NaSn4Se8 in R-3m, (10-17) surface by r²SCAN+rVV10 -> surface energy 0.33 J/m²
NaNiB3O7 in Cmme, #67, (201)-oriented surface, NM calculation by r²SCAN+U -> surface energy 0.78 J/m²
anti-bixbyite Ca3N2, (111)-oriented surface by r²SCAN+rVV10 -> surface energy 0.89 J/m²
chalcopyrite CuGaSe2 in I-42d, (101) surface by r²SCAN -> surface energy 0.47 J/m²
Ti6Ga2N in P4/mmm, (112) surface by r²SCAN -> surface energy 2.00 J/m²
Mg3MoN4 in Pmn21, #31, (230)-oriented surface by r²SCAN -> surface energy 1.33 J/m²
Ga4SnSb2Se in I-42m, #121, (211)-oriented surface by r²SCAN+rVV10 -> surface energy 0.67 J/m²
In7GaP8 in F-43m, #216, (311)-oriented surface by r²SCAN+rVV10 -> surface energy 1.02 J/m²
ScPt2In2 in Pmmn, #59, (011)-oriented surface by r²SCAN+rVV10 -> surface energy 1.35 J/m²
Ti5Te4 in I4/m, (310) surface by r²SCAN -> surface energy 0.41 J/m²
Pd5Te6 in C2/m, #12, (131)-oriented surface by r²SCAN+rVV10 -> surface energy 0.51 J/m²
Fe5Co in Cmmm, (111) surface by r²SCAN -> surface energy 2.76 J/m²
Zr3SiO8 in I-42m, (001) surface by r²SCAN -> surface energy 1.39 J/m²
Be2SnSiP4 in I-4, #82, (102)-oriented surface by r²SCAN -> surface energy 1.11 J/m²
TaNbB in Cmcm, (010) surface by r²SCAN+rVV10 -> surface energy 3.49 J/m²
TiOF in P4/mmm, #123, (110)-oriented surface by r²SCAN+rVV10 -> surface energy 1.17 J/m²